Calculated properties

Q: What does DFT (r2SCAN) give for RbK2As (Fm-3m, no. 225)?
A: The net moment is 0.00 μB/atom.

Task: estimate the DFT (r2SCAN) result for La2MoO6 (Ccce, no. 68).
Answer: net moment 0.00 μB/atom

Q: What does DFT (r2SCAN) give for Sr2CrMoO6 (I4/mmm)?
A: The net moment is 0.20 μB/atom.

Q: What does r2SCAN+rVV10 give for CsAuCl6 (R-3m, no. 166)?
A: The net moment is 0.00 μB/atom.

Task: estimate the DFT (r2SCAN) result for KOsCl6 (I-4, no. 82).
Answer: net moment 0.00 μB/atom

Q: What does r2SCAN+U give for MgCoMnF6 (C2/m, no. 12)?
A: The net moment is 0.56 μB/atom.

Q: What does r2SCAN+U+rVV10 give for CsTiCl4 (Amm2)?
A: The net moment is 0.00 μB/atom.

Q: What does DFT (r2SCAN) give for LaCoH6 (R-3m, no. 166)?
A: The net moment is 0.00 μB/atom.